First-principles data

Crystal & System & Theory & Remark & Thermochemical threshold energy at 0 K [eV] \\
\hline
the gas-phase dissociative electron attachment e⁻ + SnCl → Sn + Cl⁻ & - & ωB97M-V//ωB97X-D3(BJ) & not checked against measurements; an atom's spin-orbit lowering may be too small & 0.30 \\
the gas-phase dissociative ionization e⁻ + SiMe2I2 → SiMe2I⁺ + I + 2 e⁻ & - & ωB97M-V//ωB97X-D3(BJ) & not checked against measurements & 9.81 \\
gas-phase DEA reaction InFI + e⁻ → InI⁻ + F & - & B2GP-PLYP-D3(BJ)//ωB97X-D3(BJ) & not checked against measurements & 2.16 \\
the gas-phase dissociative ionization e⁻ + nPrCOOH → nPr⁺ (rearranged) + HOCO + 2 e⁻ & parent molecule: butyric acid & PBE0-D3(BJ)//ωB97X-D3(BJ) & - & 11.11 \\
the gas-phase dissociative ionization e⁻ + Mo(C2H4)(CO) → Mo(C2H4) + CO⁺ + 2 e⁻ & - & B2GP-PLYP-D3(BJ)//ωB97X-D3(BJ) & not checked against measurements; a ground state's spin is unsure & 15.26 \\
gas-phase dissociative electron attachment e⁻ + tBuCHO → CH3C(CH2)(CH3)CHO + H⁻ & parent molecule: 2,2-dimethylpropanal & r2SCAN-D4//ωB97X-D3(BJ) & not checked against measurements & 3.38 \\
the gas-phase dissociative electron attachment e⁻ + Sn(NEtMe)3 → Sn(NEtMe)2 + NEtMe⁻ & - & B2GP-PLYP-D3(BJ)//ωB97X-D3(BJ) & not checked against measurements & 0.16 \\
gas-phase DEA reaction HfOCl + e⁻ → HfO⁻ + Cl & - & PBE0-D3(BJ)//ωB97X-D3(BJ) & not checked against measurements & 3.71 \\
gas-phase ion-pair formation e⁻ + GeCl3(NHtBu) → GeCl2(NHtBu)⁺ + Cl⁻ + e⁻ & - & PBE0-D3(BJ)//ωB97X-D3(BJ) & not checked against measurements & 7.57 \\
dissociative electron attachment to gas-phase IrO(OH) forming OH⁻ and IrO & - & PBE0-D3(BJ)//ωB97X-D3(BJ) & not checked against measurements; a ground state's spin is unsure & 2.74 \\
gas-phase dissociative electron attachment e⁻ + Ta(vinyl)F4 → Ta(vinyl)F3 + F⁻ & - & ωB97M-V//ωB97X-D3(BJ) & not checked against measurements & 2.72 \\
gas-phase dissociative ionization e⁻ + SiMe(NH2)2 → SiMe(NH2)⁺ + NH2 + 2 e⁻ & - & B2GP-PLYP-D3(BJ)//ωB97X-D3(BJ) & not checked against measurements & 10.62 \\